{"compound": "MgPt5", "space_group": "Cmmm", "system": "uniaxial [100] strain of -0.75%", "method": "mBEEF", "theoretical E_gap [eV]": 0.00}
{"compound": "CaZrN2", "space_group": "P4/nmm", "method": "HSE", "theoretical E_gap [eV]": 2.56}
{"compound": "La3AlO", "space_group": "Pm-3m", "system": "shear strain of +2.25% between the [110] and [001] directions", "method": "sX-LDA", "theoretical E_gap [eV]": 0.00}
{"compound": "ScHfS", "space_group": "P4/nmm", "method": "DFT-LDA", "theoretical E_gap [eV]": 0.00}
{"compound": "4H-ZnS", "system": "uniaxial [11-20] strain of -2.4%", "method": "GGA-PBEsol", "theoretical E_gap [eV]": 2.04, "experiment": "unstrained ZnS (4H, P63mc): band gap 3.85 eV"}
{"compound": "Ca2AuP", "space_group": "Fm-3m", "system": "in the Ba2AuP lattice", "method": "SOGGA11", "theoretical E_gap [eV]": 0.19}
{"compound": "IrBr3", "space_group": "C2/m", "method": "HSE", "theoretical E_gap [eV]": 2.76}
{"compound": "RbKTl2Br3Cl", "space_group": "Pm", "method": "GGA-PBEsol", "theoretical E_gap [eV]": 3.12}
{"compound": "CuAgZnSiSTe3", "space_group": "P1", "system": "+1.6% biaxial strain in the (001) plane, other dimensions held", "method": "PBEsol0", "theoretical E_gap [eV]": 1.60}
{"compound": "TlCu3O2", "space_group": "P-3m1", "method": "HSE", "remark": "doubtful: two programs disagree under PBEsol", "theoretical E_gap [eV]": 1.49}
{"compound": "SrCa2As2P", "space_group": "Amm2", "method": "HSE", "theoretical E_gap [eV]": 0.64}
{"compound": "K2AcSbTe4", "space_group": "P2/m", "method": "BLYP", "theoretical E_gap [eV]": 1.12}